First-principles data

## a 5-atom Rh cluster on bare θ-TaN(0001), ending in Ta, unreacted with the surface
r2SCAN+rVV10 results
remark: this method missed its lab check; a larger cell may hold a lower, longer shape; the program warned about an electronic state; the slab's magnetism may be an artefact
energy of the heaped or upright form less the flat-lying form: 4.02 eV

## 4-atom Ni cluster on bare β-Mo2N(001), unreacted with the surface
r2SCAN+rVV10 results
remark: this method missed its lab check; the slab's magnetism may be an artefact
energy of the heaped or upright form less the flat-lying form: 1.40 eV

## a 3-atom Pt cluster on Cu(111), unreacted with the surface
RPBE results
remark: the same calculation in r2SCAN+rVV10 missed its lab check
energy of the heaped or upright form less the flat-lying form: 1.47 eV

## a 4-atom Ir cluster on graphene, unreacted with the surface
rev-vdW-DF2 results
remark: the same calculation in r2SCAN+rVV10 missed its lab check
energy of the heaped or upright form less the flat-lying form: -0.85 eV

## Ag_5/(2×2)-O/Ru(0001) (θ_O = 0.25 ML, O at hcp sites), unreacted with the surface
RPBE results
remark: the same calculation in r2SCAN+rVV10 missed its lab check; a larger cell may hold a lower, longer shape
energy of the heaped or upright form less the flat-lying form: -0.03 eV

## Rh_5 cluster on the clean GaN(10-10) surface, unreacted with the surface
r2SCAN+rVV10 results
remark: this method missed its lab check; a larger cell may hold a lower, longer shape
energy of the heaped or upright form less the flat-lying form: 0.21 eV

## cluster of 5 Ir atoms on freestanding single-layer MoS2 with one S vacancy per 16 top-layer S sites, unreacted with the surface
rev-vdW-DF2 results
remark: the same calculation in r2SCAN+rVV10 missed its lab check; rests on an intact structure that is metastable against reacting with the surface
energy of the heaped or upright form less the flat-lying form: -1.84 eV

## Al_2 on O-terminated TiN(111), O filling every site of the next N layer, unreacted with the surface
r2SCAN+rVV10 results
remark: this method missed its lab check; an idealized termination
energy of the heaped or upright form less the flat-lying form: 1.23 eV

## Sb_5/ML-WSe2 (ML = monolayer), unreacted with the surface
r2SCAN+rVV10 results
remark: this method missed its lab check
energy of the heaped or upright form less the flat-lying form: -0.93 eV

## gold cluster containing 6 atoms, supported on rhodium(111), unreacted with the surface
GGA-PBEsol results
remark: the same calculation in r2SCAN+rVV10 missed its lab check; a larger cell may hold a lower, longer shape
energy of the heaped or upright form less the flat-lying form: 0.61 eV

## iridium cluster containing 4 atoms on alpha-cristobalite SiO2(101), single silanol density 4.9 per nm², unreacted with the surface
HSE06+D3(BJ)//r2SCAN+rVV10 results
remark: the same calculation in r2SCAN+rVV10 missed its lab check; may include a change of the surface itself; rests on an intact structure that is metastable against reacting with the surface; the flat form isn't level
energy of the heaped or upright form less the flat-lying form: -0.22 eV

## Co_4 cluster on a 1T-HfS2 monolayer, unreacted with the surface
GGA-PBEsol results
remark: the same calculation in r2SCAN+rVV10 missed its lab check; the flat form isn't level
energy of the heaped or upright form less the flat-lying form: 2.53 eV

## Cu_3 cluster on a 1T-PtSe2 monolayer, unreacted with the surface
r2SCAN+rVV10 results
remark: this method missed its lab check; rests on an intact structure that is metastable against reacting with the surface
energy of the heaped or upright form less the flat-lying form: -0.07 eV

## 4-atom Ru cluster on the unpassivated (001) surface of β-Mo2N-type tetragonal W2N, unreacted with the surface
GGA-PBEsol results
remark: the same calculation in r2SCAN+rVV10 missed its lab check; rests on an intact structure that is metastable against reacting with the surface; the surface is metastable, as it has a lower form
energy of the heaped or upright form less the flat-lying form: 0.98 eV

## 4-atom Pd cluster on the hydroxylated α-Al2O3(0001) surface (bridging OH density 15.3 nm⁻²), unreacted with the surface
r2SCAN+rVV10 results
remark: this method missed its lab check; may include a change of the surface itself; a much lower form may have been missed; the flat form may be barely stable, or a saddle
energy of the heaped or upright form less the flat-lying form: -2.62 eV

## rhodium cluster containing 5 atoms, supported on tantalum(110), unreacted with the surface
RPBE results
remark: the same calculation in r2SCAN+rVV10 missed its lab check
energy of the heaped or upright form less the flat-lying form: 3.37 eV

## 2-atom Ir nanocluster on β-Si3N4(10-10) whose surface holds 4.5 NH2 and 4.5 NH per nm², unreacted with the surface
HSE06+D3(BJ)//r2SCAN+rVV10 results
remark: the same calculation in r2SCAN+rVV10 missed its lab check; may include a change of the surface itself; an atom lies within the surface; a lower flat form between the capping groups may have been missed; rests on an intact structure that is metastable against reacting with the surface
energy of the heaped or upright form less the flat-lying form: 0.11 eV

## a 3-atom Mo cluster on Si(111), with one CH3 on each top Si atom, unreacted with the surface
rev-vdW-DF2 results
remark: the same calculation in r2SCAN+rVV10 missed its lab check; rests on an intact structure that is metastable against reacting with the surface; the flat form isn't level
energy of the heaped or upright form less the flat-lying form: -0.03 eV

## Ni_6/ML-MoSe2 (ML = monolayer), unreacted with the surface
r2SCAN+rVV10 results
remark: this method missed its lab check; the flat form isn't level
energy of the heaped or upright form less the flat-lying form: -1.04 eV

## Mo_5 on clean rutile TiO2(110), unreacted with the surface
rev-vdW-DF2 results
remark: the same calculation in r2SCAN+rVV10 missed its lab check; depends on the slab's thickness; the flat form isn't level
energy of the heaped or upright form less the flat-lying form: -1.57 eV

## Rh_5/ML-WS2 (ML = monolayer), unreacted with the surface
GGA-PBEsol results
remark: the same calculation in r2SCAN+rVV10 missed its lab check; the flat form isn't level
energy of the heaped or upright form less the flat-lying form: -0.56 eV

## Ag_3 cluster on the clean InP(110) surface, unreacted with the surface
GGA-PBEsol results
remark: the same calculation in r2SCAN+rVV10 missed its lab check
energy of the heaped or upright form less the flat-lying form: 1.49 eV

## a 4-atom Mo cluster on bare TiC(100), unreacted with the surface
r2SCAN+rVV10 results
remark: this method missed its lab check
energy of the heaped or upright form less the flat-lying form: 3.07 eV